Simulation summary

Cu2HgO4 [I41/a], (101) surface | r²SCAN+U+rVV10 (remark: may be polar) | surface energy: 1.57 J/m²
Cr2Th2C3 (001) surface [No. 12], treated as non-magnetic | DFT-PBEsol | surface energy: 1.57 J/m²
SnGeTe2 [Pm], (010) surface | r²SCAN+rVV10 | surface energy: 0.39 J/m²
LiCaCdBF8 (100) surface [No. 119] | DFT (r2SCAN) | surface energy: 0.39 J/m²
Sr16Bi8AuSc7O48 [P-1], (11-1) surface | DFT (r2SCAN) | surface energy: 1.17 J/m²
Mn8Ca6Na2H3Si15BO45 (1-10) surface [No. 1] | r²SCAN+U | surface energy: 0.81 J/m²
InHf5Sb3 (21-30) surface [No. 193] | DFT (r2SCAN) (remark: perhaps lowered by a distortion) | surface energy: 1.26 J/m²
CrLiTe2 (10-13) surface [No. 164] | DFT (r2SCAN) | surface energy: 0.40 J/m²
Nd8O9Se3 (201) surface [No. 11] | DFT (r2SCAN) | surface energy: 0.75 J/m²
Ag2O3 (disilver trioxide) [No. 43], (011)-oriented surface | DFT (r2SCAN) (remark: may be polar) | surface energy: 0.90 J/m²
Na22Sb7S31 (010) surface [No. 3] | DFT (r2SCAN) (remark: may be polar) | surface energy: 0.25 J/m²
Tl2HfO3 [P-3], (0001) surface | r²SCAN+rVV10 | surface energy: 0.20 J/m²
Ag10LaBa (010) surface [No. 47] | DFT (r2SCAN) | surface energy: 0.84 J/m²
RhTa6S2 (001) surface [No. 139] | rev-vdW-DF2 | surface energy: 0.29 J/m²
HfSe2S (102) surface [No. 11] | r²SCAN+rVV10 | surface energy: 0.33 J/m²
MoBi23As8Te24 (100) surface [No. 1] | r²SCAN+rVV10 (remark: may be polar) | surface energy: 0.41 J/m²
LaTiTaO6 [P312], (0001) surface | DFT (r2SCAN) (remark: perhaps lowered by a distortion) | surface energy: 1.06 J/m²
OsBeSi [I4mm], (110) surface | DFT (r2SCAN) | surface energy: 2.33 J/m²
IrSnCl5 (001) surface [No. 4] | DFT (r2SCAN) | surface energy: 0.03 J/m²
YBiSc2(BO3)4 [R-3], (10-14) surface | DFT (r2SCAN) | surface energy: 0.88 J/m²
Ti2TaC2N [P63/mmc], (10-13) surface | DFT (r2SCAN) | surface energy: 2.81 J/m²
Ti2CdBa2O7 (201) surface [No. 113] | DFT (r2SCAN) | surface energy: 0.79 J/m²
BiCs3S3 (201) surface [No. 198] | DFT (r2SCAN) | surface energy: 0.22 J/m²
CuTi4S8 [F-43m], (100) surface | DFT (r2SCAN) | surface energy: 0.36 J/m²